Computed values

Within r²SCAN, LiSeAsS [Cm, monoclinic] (+1% (100) biaxial strain) (remark: doubtful) is found to have a hole mass (harmonic mean over directions) of 0.338 m_e. Within PET-OMat-S (machine-learned potential), Mg5CoS6 [C2/m, monoclinic] is found to have a volume of 17 Å³/atom. MoNi3 [R-3m, rhombohedral] was studied in r2SCAN+rVV10, where its calculated band gap equals 0.0 eV. Ta3Mn2Ni [Cmmm, orthorhombic] was studied in MACE-MPA-0 (machine-learned potential), where its lowest optical phonon at the zone centre (negative if imaginary) equals 77.80 cm⁻¹. Cd2Mg4S5Se [P3m1, trigonal] was studied in r²SCAN, where its volume equals 24 Å³/atom. Within r²SCAN, LaNi2Ge [Cmcm] (-1.6% biaxial strain in the (001) plane) is found to have a density of states within about 0.2 eV of the Fermi level of 0.729 states/eV per atom, an energy relative to the unstrained cell of 4.086 meV/atom and a mean in-plane stress, positive in tension of -2.368 GPa. Within r²SCAN, CuAgAs2O4 [P1, triclinic] is found to have a calculated smallest direct gap of 2.381 eV. Within GGA-PBEsol, Cr4Al23 [P63/mmc, hexagonal] is found to have a volume of 15 Å³/atom. PdSiS [Pca21, orthorhombic] was studied in r²SCAN, where its volume equals 16 Å³/atom. Pt3SnSb2 [Cmcm] was studied in r²SCAN, where its density equals 12.71 g/cm³, its mean distance to the nearest neighbour equals 2.756 Å, its lattice constant a equals 12.52 Å, its lattice constant b equals 7.191 Å, its lattice constant c equals 5.502 Å and its mean distance from the Sn site to its 6 nearest neighbours equals 2.777 Å. PdCo2Pt5Ni2 [P2/m, monoclinic] was studied in r²SCAN, where its shortest distance from Ni to its first shell of neighbours equals 2.635 Å and its longest distance from Ni to its first shell of neighbours equals 2.778 Å. Within GGA-PBEsol, ordered PbS0.25Te0.75 [P4/mmm, tetragonal] (uniaxial strain ε = +1% along [001]) is found to have a volume of 32 Å³/atom. Mn6Te5S [R3, rhombohedral] (uniaxial strain ε = +1.6% along [11-20]) was studied in HSE, where its mean transverse strain equals -0.452 %. wolframite-type GaTaO4 [P2/c, monoclinic] ((010) biaxial strain, ε_∥ = +2%, ε_⊥ = 0) was studied in r²SCAN, where its mean electron effective mass equals 0.93 m_e. Within PET-OMat-S (machine-learned potential), Co2PtPd [P4/nmm] is found to have a volume of 13 Å³/atom. TiOsFeAl [F-43m, cubic] was studied in WC, where its density of states within about 0.2 eV of the Fermi level equals 0.763 states/eV per atom, its mean Fermi velocity equals 2.731 10⁵ m/s, its spin polarisation near the Fermi level equals -65.84 % and its largest spin moment on one atom equals 0.965 μB.